MS2 gives Al₄AsPSb₂ (space group Pm) (on the lattice of Ga4PAsSb2) a calculated smallest direct gap of 1.129 eV.
DFT (PBEsol) predicts that silver copper tantalum oxide (AgCuTa₂O₆) (space group R32) has a hole mass (harmonic mean over directions) of 3.036 m_e.
r2SCAN meta-GGA gives intermetallic Al₂Pb (space group I4/mmm) a density of states within about 0.2 eV of the Fermi level of 0.439 states/eV per atom and a mean Fermi velocity of 11.90 10⁵ m/s.
DFT (PBE) predicts that lutetium scandium tantalum oxide (LuScTa₂O₈) (space group P2) (-1.5% biaxial strain in the (001) plane) (remark: doubtful) has a hole mass (harmonic mean over directions) of 2.527 m_e.
HSE06@PBE gives Ta3N5 (space group Imm2) a calculated band gap of 2.6 eV.
DFT (PBE) predicts that anti-CdI2-type OTi₂ (space group P-3m1) has a density of states within about 0.2 eV of the Fermi level of 0.372 states/eV per atom.
r2SCAN meta-GGA predicts that hafnium molybdenum nitride (HfMoN₂) (space group P-6m2) has a density of states within about 0.2 eV of the Fermi level of 0.228 states/eV per atom and a mean Fermi velocity of 2.330 10⁵ m/s.
MACE-MPA-0 (machine-learned potential) gives gallium aluminum phosphide (GaAlP₂) (space group P-4m2) (at 1.5 GPa) a lowest optical phonon at the zone centre (negative if imaginary) of 114.6 cm⁻¹.